Simulation summary

Q: What does HSE06 give for Cs2MnSn3O8 [R3m]?
A: The maximum magnetic moment on an individual atom is 4.19 Bohr magnetons, the μ_0M is 0.00 T and the ferromagnetic stabilization energy relative to the lowest competing magnetic order is -2 meV per magnetic atom.

Q: What does r2SCAN give for CuAu-I-type MnPd?
A: The maximum magnetic moment on an individual atom is 4.12 Bohr magnetons, the μ_0M is 0.00 T, the magnitude of the spin polarisation P at the Fermi energy is 0.00 % and the ferromagnetic stabilization energy relative to the lowest competing magnetic order is -162 meV per magnetic atom.
When MnPd (CuAuI type, P4/mmm) is measured, the ordered moment is 4.4 μB (for Mn, 298 K, neutron diffraction).

Task: estimate the r2SCAN+U result for the copper magnesium oxide CuMg₉O₁₀ [C2/m].
Answer: maximum magnetic moment on an individual atom 0.72 Bohr magnetons, μ_0M 0.00 T and ferromagnetic stabilization energy relative to the lowest competing magnetic order -1 meV per magnetic atom

Q: What does HSE06 give for the lithium nickel manganese oxide LiNiMnO₄ [Imma]?
A: The maximum magnetic moment on an individual atom is 2.62 Bohr magnetons, the μ_0M is 0.71 T and the ferromagnetic stabilization energy relative to the lowest competing magnetic order is 3.5 meV per magnetic atom.